a Pd2Se2Y7(010) slab (Imm2) (film thickness 7.6 Å) was studied in DFT (PBEsol), where its work function equals 3.66 eV. a GaMg2(10-10) slab (P-62m) (film thickness 14.0 Å) was studied in PBEsol+D3(BJ), where its work function equals 3.50 eV. The (110) surface of WPt2Cu (P4/mmm) (7.8 Å film) was studied in DFT (PBEsol), where its work function equals 5.09 eV. Within HSE06 hybrid DFT, a CoCu3Ni4(11-20) slab (P3m1) (film thickness 3.7 Å) is found to have a work function of 4.25 eV. Within HSE06 hybrid DFT, a CoRh(100) slab (I4_1/amd) (film thickness 3.6 Å) is found to have a work function of 4.52 eV. Within HSE06 hybrid DFT, a Hf2NiTa(110) slab (P4/mmm) (film thickness 13.2 Å) is found to have a work function of 4.23 eV. Within HSE06 hybrid DFT, an InNi8Sn2(001) slab (Immm) (film thickness 16.4 Å) is found to have a work function of 4.61 eV. Within DFT-LDA, the (11-20) surface of Ti2Cr2CN3 (R-3m) (5.9 Å film) is found to have a work function of 4.15 eV. Within DFT (PBEsol), an Al4Ni3Pt(100) slab (I4/mmm) (film thickness 8.2 Å) is found to have a work function of 4.80 eV. a Ga2Hf2W(100) slab (P4/mbm) (film thickness 6.9 Å) was studied in DFT-LDA, where its work function equals 3.90 eV. an AlB2-type chromium diboride(10-11) slab (film thickness 3.9 Å) was studied in TM, where its work function equals 5.17 eV. Experiment gives CrB2 (P6/mmm) a work function of 3.18 eV (extrapolated to 0 K from linear high-temperature dependence). Within WC, an AuY3Zn2(110) slab (P4/mmm) (film thickness 10.0 Å) is found to have a work function of 2.79 eV.